N on the O site in alpha-alumina (R3̄c, no. 167) (C2 geometry, q = -1) was studied in DFT (r2SCAN), where its average N–Al bond length over 4 bonds to the defect N equals 1.853 Å and its total spin magnetic moment equals 0 Bohr magnetons.